Compound, Symmetry, Case, Theory, Calculated VBM–CBM gap [eV], experiment
zincblende SiGe, -, -, r2SCAN meta-GGA, 0.78, "Si0.5Ge0.5 (alloy, amorphous): optical gap = 1.43 eV (film, hydrogenated a-Si,Ge:H, about 50 at.% Ge, magnetron sputtered, Tauc plot)"
WVO4, P-6m2, -, DFT-LDA, 0.00, -
CaCu5, P6/mmm, +0.5% biaxial strain in the (11-20) plane, DFT (PBEsol), 0.00, -
brookite TiO2, Pbca, -, GFN1-xTB (tight binding), 2.06, band gap = 3.0 eV (brookite)
monoclinic GaSc2YN4, "P2/m, #10", -, GW (G0W0 from PBE), 1.18, -
tetragonal Sn3ZnO4, "P4mm, #99", -, HSE06@PBE, 1.81, -
orthorhombic NbTiO4, "Cmmm, #65", under biaxial strain of -1% in the (100) plane, DFT (PBEsol), 0.00, -
WMoTe4, Pmma, -0.5% uniaxial strain along [001], DFT-LDA, 0.76, -